Q: What does DD-RSH-CAM give for LuTaSe4 [P2/c] (-3% uniaxial strain along [010], other dimensions held)?
A: The calculated E_gap is 1.12 eV.

Task: estimate the rev-vdW-DF2 result for HfSeH2 [R-3m] (-2% biaxial strain in the (0001) plane).
Answer: calculated E_gap 0.46 eV

Q: What does HSE03 give for Ta3Ru [P4/mmm]?
A: The calculated E_gap is 0.00 eV.

Task: estimate the HSEsol result for GeSi3C6 [Cm].
Answer: calculated E_gap 0.00 eV

Q: What does HSE06 give for GaPS3Se [P1]?
A: The calculated E_gap is 3.14 eV.

Task: estimate the PBEsol result for SnPbGe3Si3 [Pm] ((001) plane strained biaxially by +1%).
Answer: calculated E_gap 0.00 eV

Q: What does HSE06 give for LaCoP [I41md] (constrained to the LaRhP lattice) (remark: doubtful)?
A: The calculated E_gap is 0.22 eV.

Q: What does LDA give for Cs2SrMnBr6 [Fm-3m]?
A: The calculated E_gap is 1.91 eV.

Q: What does PBEsol give for ZnCd4S2Se3 [R3m]?
A: The calculated E_gap is 0.51 eV.

Task: estimate the HSE06 result for Hf2NbC3 [P-3m1] (ε_[0001] = +0.8%, uniaxial).
Answer: calculated E_gap 0.00 eV

Task: estimate the r2SCAN result for ordered Ge0.5Si0.5O2 [Cmmm] ((001) plane strained biaxially by -3%).
Answer: calculated E_gap 4.45 eV

Q: What does r2SCAN+rVV10 give for MgGeS2 [P63mc] (on the lattice of MgSnS2)?
A: The calculated E_gap is 1.67 eV.

Q: What does PBEsol+DMFT give for Sc2HfRu2 [P-3m1]?
A: The calculated E_gap is 0.00 eV.

Task: estimate the HSE06+D3 result for Cd2Al2Se5 [P-3m1].
Answer: calculated E_gap 1.34 eV

Task: estimate the TASK result for rhombohedral aluminum carbide [R-3m] (-3% biaxial strain parallel to (10-10), zero out-of-plane strain).
Answer: calculated E_gap 1.72 eV
In experiments on unstrained Al4C3 (R-3m), the band gap is 2.0 eV (approximate value).

Task: estimate the r2SCAN+D3(BJ) result for YSc2In2N5 [Cm] ((001) plane strained biaxially by +1.5%).
Answer: calculated E_gap 1.60 eV

Q: What does PBEsol+D3(BJ) give for InGa3P2As2 [Pm] (constrained to the InGa3P2Sb2 lattice)?
A: The calculated E_gap is 0.00 eV.

Q: What does LDA give for Tl2SnTe [I-42d] (on the lattice of In2SnTe)?
A: The calculated E_gap is 0.00 eV.

Q: What does HSE06 give for NbCu2Al [P4mm]?
A: The calculated E_gap is 0.00 eV.

Q: What does revTPSS give for La2Au [R-3m] (on the lattice of La2Rh)?
A: The calculated E_gap is 0.00 eV.

Q: What does r2SCANh give for delafossite AgInO2 [R-3m] (+2% uniaxial strain along [11-20])?
A: The calculated E_gap is 1.44 eV.
In the lab, unstrained AgInO2 (R-3m) shows a band gap of 2.0 eV.

Task: estimate the OFR2 result for Hf2Mo [I4/mmm] (constrained to the Nb2Mo lattice).
Answer: calculated E_gap 0.00 eV

Q: What does HSE03 give for ordered CdS0.2Se0.8 [I-4m2]?
A: The calculated E_gap is 1.41 eV.

Q: What does r2SCAN give for Mo6CuAl [Pm-3]?
A: The calculated E_gap is 0.00 eV.

Task: estimate the BLYP result for Ga7AlAs7Bi [R3m].
Answer: calculated E_gap 0.00 eV

Task: estimate the HSE06 result for titanium dioxide(B) [C2/m] (+0.75% shear, axes [001] and [010]).
Answer: calculated E_gap 4.38 eV
When TiO2 (TiO2 (B), C2/m) is measured, the band gap is 3.0 eV (n-type).

Task: estimate the HSE06 result for AuLaO2 [R-3m].
Answer: calculated E_gap 3.78 eV

Task: estimate the HSE06 result for Al7P2Sb5 [R3m] (constrained to the Ga7P2Sb5 lattice).
Answer: calculated E_gap 0.96 eV

Q: What does r2SCAN+D3(BJ) give for ReMoSSe3 [P3m1]?
A: The calculated E_gap is 0.00 eV.

Q: What does HSE06 give for TaIrSi [F-43m]?
A: The calculated E_gap is 1.46 eV.

Q: What does rev-vdW-DF2 give for BaSrZn2Sn2 [P-3m1]?
A: The calculated E_gap is 0.00 eV.

Q: What does r2SCAN give for Cd2Hg2STe3 [Pmm2]?
A: The calculated E_gap is 0.21 eV.